compound & space group & system & functional & calculated max. energy gap near E$_F$ [eV] & calculated occupied-unoccupied gap [eV] \\
\hline
rhombohedral Ca$_3$RuO$_6$ (calcium ruthenium oxide) & R$\bar{3}$ & neutral point defect Vac$_{O}$ (site 1 of 2), 40-atom cell & r2SCAN meta-GGA & 0.768 & 0.000 \\